Sr3MoO6 (space group R-3), Sc substituting for Sr, 1 in 12
functional: PBEsol+DMFT
largest long-lived d-shell local moment in the paramagnetic state: 0.864 Bohr magnetons
maximum equal-time d-shell moment: 1.640 Bohr magnetons